Computed values

[ωB97M-V/C-PCM//B3LYP-D4] OH⁻-mediated Si–N bond breaking in the Si(NH2)2(OH)-NHSiH3 cluster model of silicon nitride in water, plus 6 explicit H2O, etchant conc. 1 M, proceeding associatively (remark: this method missed its lab check): relative Gibbs energy of the pre-reactive complex (25 °C, separated reactants as zero) = 9.4 kJ/mol, free energy of TS1 (Si–O formation with H transfer) relative to the isolated reactants at 25 °C = 59.2 kJ/mol, Gibbs free energy at 25 °C of adduct intermediate Int1 referenced to the infinitely separated reactants = 29.7 kJ/mol, free energy of the hydrogen-transfer transition state TS2 with respect to the isolated reactants at 25 °C = 52.6 kJ/mol, Gibbs energy ΔG of the 2nd intermediate (addition complex) relative to the infinitely separated reactants at 25 °C = 13.9 kJ/mol, Gibbs free energy of the third intermediate (adduct) relative to the separated reactants at 25 °C = 3.2 kJ/mol
[r²SCAN-D4/SMD//B3LYP-D4] the aqueous cleavage of the Ge-H bond of GeH2(GeH3)-H (a cluster model of germanium) by HF with H3O⁺, 3 further explicit waters, etchant at 1 mol/L, its parts already together, direct path with no adduct (remark: this method missed its lab check): relative Gibbs energy of the pre-reactive complex (25 °C, separated reactants as zero) = 30.5 kJ/mol, G(TS) − ΣG(isolated reactants) at 25 °C for Ge–F formation and Ge–H scission with transfer of 3 H = 121.7 kJ/mol, relative Gibbs energy of the post-reaction complex (25 °C, separated reactants as zero) = 13.8 kJ/mol
[ωB97M-V/C-PCM//B3LYP-D4] aqueous reaction Si(NHSiH3)(NH2)2-NH2 + F⁻ + NH4⁺ (Si–N cleavage, silicon nitride cluster model), 3 extra explicit H2O, [preassociated etchant] = 1 M, associative mechanism (remark: this method missed its lab check): relative Gibbs energy of the pre-reactive complex (25 °C, separated reactants as zero) = 31.2 kJ/mol, Gibbs free energy of the first transition state (Si-F bond formation) relative to the separated reactants at 25 °C = 43.5 kJ/mol, ΔG_IM relative to the sum of the isolated reactants (adduct intermediate, T = 25 °C) = -12.3 kJ/mol, Gibbs free energy change ΔG on going from the separated reactants to the second TS (Si–N scission) at 25 °C = 10.7 kJ/mol, relative Gibbs energy of the post-reaction complex (25 °C, separated reactants as zero) = -59.1 kJ/mol
[PBE0-D3(BJ)/SMD//B3LYP-D4] reaction in which H2O2 oxidises the Ge–Ge bond of the germanium model fragment Ge(GeH3)(OH)F-GeH3 in an aqueous medium, 3 additional explicit water molecules, 1 M etchant, stepwise oxidation (remark: this method missed its lab check): relative Gibbs energy of the pre-reactive complex (25 °C, separated reactants as zero) = 14.5 kJ/mol, Gibbs free energy of the first transition state (Ge-O bond formation and 2 H transfers) relative to the separated reactants at 25 °C = 61.2 kJ/mol, ΔG_IM relative to the sum of the isolated reactants (adduct intermediate, T = 25 °C) = 62.2 kJ/mol, free energy of the second transition state (formation of the Ge-O bond with cleavage of the Ge-Ge and O-O bonds) with respect to the isolated reactants at 25 °C = 104.6 kJ/mol, relative Gibbs energy of the post-reaction complex (25 °C, separated reactants as zero) = -348.3 kJ/mol